Computed values

We ran r2SCAN+rVV10 on a sheet of Zr3NbS8 [R-3m] (1 layer) and found that its mean nearest-neighbour distance is 2.518 angstrom, its geometric thickness (center to center of the outermost atoms) is 2.962 angstrom and its length of lattice vector a is 7.198 angstrom.
We ran HSE on ScGaAl8N10 [C2/m] and found that its calculated electronic band gap is 4.66 eV.
When a RuSn4(110) slab [Ccce] (5.5 Å film) is calculated with HSE, the electron work function is 4.52 eV.
When a neutral Sn vacancy in Si2GeSn [I212121] (32-atom cell, from the pure elements) is calculated with optB88-vdW (remark: doubtful: it includes the strain energy of another functional's geometry), the E_f is 2.29 eV.
When a Zn-on-Ga substitution (Zn_{Ga}) in Ag2GaBO4 [I-4] (1 in 5) is calculated with DD-r2SCANH (remark: doubtful: a hybrid seldom loses a moment, so this one has probably kept a false state from its start), the calculated maximum bandgap in the neighbourhood of the Fermi energy is 2.223 eV, the calculated HOMO-LUMO energy gap ΔEHL is 0.000 eV, the total spin magnetic moment of the cell is 0.000 μ_B and the largest single-site spin moment (m_max) is 0.000 μ_B.
We ran r2SCAN+rVV10 on a La2PtAl(11-20) slab [R3m] (9.1 Å film) and found that its γ_surf is 1.26 J/m2.
When a Zn-on-Si substitution (Zn_{Si}) in Zr6FeSi2 [P31m] (1 in 6) is calculated with PET-OMat-S (machine-learned potential), the substitutional energy is 1.66 eV.
When a neutral vacancy on the Cu sublattice (V_{Cu}) in Pd3CuO6 [R3] (40-atom cell, from the pure elements) is calculated with HSE (remark: doubtful: it includes the strain energy of another functional's geometry), the E_f is 0.82 eV.
When an isolated sheet of ordered Sb2S1.5Te1.5 [P2/m] (3 layers) is calculated with rVV10 (remark: doubtful: the cells may differ in a second way, such as a distortion that only some of them made, so their differences needn't come from the stated change), the E_vac − E_CBM is 5.11 eV.
When a BeHgZn3Te5(100) slab [Imm2] (6.4 Å film) is calculated with GGA-PBEsol, the E_vac − E_CBM is 3.95 eV.
When a Te-on-S substitution (Te_{S}) (5-fold site) in MnSbS2Cl [Pnma] (1 in 16) is calculated with SOGGA11 (remark: not the ground state), the calculated maximum bandgap in the neighbourhood of the Fermi energy is 0.721 eV and the calculated HOMO-LUMO energy gap ΔEHL is 0.721 eV.
When a neutral Cu antisite on the Ge site (Cu_{Ge}) in Pt2Cu5Ge [Pbam] (32-atom cell) is calculated with HSE, the mean density of states in a window of roughly ±0.4 eV centred on EF is 0.224 states/eV per atom.
We ran EV93 on Ca2Pd2Cu [Fdd2] and found that its mean density of states in a window of roughly ±0.2 eV centred on EF is 0.382 states/eV per atom.
We ran r2SCAN+rVV10 on neutral interstitial Ga (Ga_{i}) in Ga3Al3As4Sb2 [Pmm2] (24-atom cell) and found that its calculated maximum bandgap in the neighbourhood of the Fermi energy is 0.522 eV and its calculated HOMO-LUMO energy gap ΔEHL is 0.000 eV.
When TaNbCrFe [P4mm] is calculated with PET-OMat-S (machine-learned potential), the ΔHf is -0.07 eV atom⁻¹.
We ran r2SCAN+SOC on the neutral He interstitial (He_{i}) in Ba2Ti2O5 [P4/mmm] (36-atom cell) and found that its mean density of states in a window of roughly ±0.4 eV centred on EF is 0.363 states/eV per atom.